crystal; space group; system; theory; result
carbonyl sulfide; R3m; pressurized to 8 GPa; r²SCAN+D3(BJ)-ATM; atomic volume 14.6 A^3/atom
Sn₂As₂Se₅; P3̄m1; +4.5% shear deformation between [11̄00] and [0001]; MACE-MPA-0+D3(BJ) (machine-learned potential); "elastic strain energy 2.417 meV per atom; tangential stress 0.376 GPa"